Fe8NiPt7 in P4/mmm was studied in r2SCAN, where its shear modulus equals 87 GPa and its elastic modulus (E) equals 230 GPa. Within r²SCAN+rVV10, RbSrSb in P4/nmm is found to have a D_calc of 3.63 g/cm^3, an E_compound − E_competing phases of 29 meV per atom and an E_coh of 2.81 eV/atom. The (11-20) face of V12Cu3Ga4AlN4 in R3 was studied in r2SCAN, where its specific surface energy equals 2.50 J/m^2. Sc2NiZn16 in R3m was studied in r2SCAN, where its formation energy per atom equals -0.21 eV/atom. TiMo4Ga2 in R-3m was studied in r2SCAN, where its volume per atom equals 15.3 Å^3/atom. wurtzite beryllium telluride was studied in HSE06, where its calculated electronic band gap equals 2.92 eV. When BeTe (F-43m) is measured, the band gap is 2.8 eV. Within HSE06+D3, NbSeO4 in P1 is found to have a formation energy per atom of -1.78 eV/atom. Within r²SCAN+rVV10, FeHfZrS5 in C2/m is found to have a volume per atom of 21.8 Å^3/atom. Within r²SCAN+rVV10, LaCuSiTe4 in P4/nmm is found to have a D_calc of 6.06 g/cm^3, an E_compound − E_competing phases of 286 meV per atom, an E_coh of 3.79 eV/atom and a DOS at the Fermi level of 0.39 per eV per atom. Mg2(BO3)(OH) in P21 was studied in the RPA on the volume (on r²SCAN's orbitals), where its RPA equilibrium volume equals 12.74 Å^3/atom. Within r²SCAN+U, LaCu7O12 in Im-3 is found to have a B0 of 195 GPa. Rb2B4O7 in P-1 was studied in r2SCAN, where its D_calc equals 3.25 g/cm^3, its E_compound − E_competing phases equals -15 meV per atom and its E_coh equals 6.11 eV/atom. Ca(BrO3)2 in Fdd2 was studied in r2SCAN, where its D_calc equals 3.70 g/cm^3, its E_compound − E_competing phases equals 98 meV per atom and its E_coh equals 3.11 eV/atom. Li5Fe3Co2RuAs6 in Pmm2 was studied in r2SCAN, where its volume per atom equals 16.2 Å^3/atom. GeV2O7 in C2/c was studied in r2SCAN, where its volume per atom equals 9.8 Å^3/atom. CrNbS2 in Pc was studied in r²SCAN+rVV10, where its largest atomic magnetic moment equals 3.55 μ_B, its magnetic polarization J equals 0.00 T and its energy of the lowest non-ferromagnetic order relative to the ferromagnetic state equals -270 meV per magnetic atom.